Be<sub>2</sub>Mg<sub>2</sub>Se<sub>3</sub>Te (space group R3m) was studied in GGA-PBEsol, where its hole effective mass m<sub>h</sub>* harmonically averaged over directions equals 0.388 m0, its polycrystalline shear modulus in the Voigt-Reuss-Hill approximation equals 12.48 GPa, its Young's modulus (Voigt–Reuss–Hill average) equals 34.73 GPa, its elastic stiffness coefficient c<sub>11</sub> equals 82.28 GPa and its elastic stiffness coefficient c<sub>12</sub> equals 34.16 GPa. In<sub>3</sub>GaAl<sub>2</sub>Sb<sub>6</sub> (space group Cm) was studied in r²SCAN, where its hole effective mass m<sub>h</sub>* harmonically averaged over directions equals 0.084 m0, its frequency of the highest optical mode at Γ in the computed cell equals 307.8 1/cm and its ΔE<sub>mix</sub> vs. Cm Ga<sub>2</sub>AlSb<sub>3</sub> and Cm In<sub>2</sub>AlSb<sub>3</sub> equals 0.069 meV/atom. AlGaPSb (space group Pmc2<sub>1</sub>) was studied in GGA-PBEsol (remark: doubtful: the gap is so narrow that the bands may be inverted), where its hole effective mass m<sub>h</sub>* harmonically averaged over directions equals 0.187 m0. Within GGA-PBEsol, Cd3HgS3Se (space group Pm) is found to have a hole effective mass m<sub>h</sub>* harmonically averaged over directions of 0.151 m0, a polycrystalline shear modulus in the Voigt-Reuss-Hill approximation of 16.25 GPa, a Young's modulus (Voigt–Reuss–Hill average) of 44.60 GPa, a VRH Poisson's ratio of 0.372, a longitudinal sound velocity v<sub>l</sub> (polycrystalline) of 3.725 km/s and an isotropic aggregate V<sub>S</sub> of 1.679 km/s.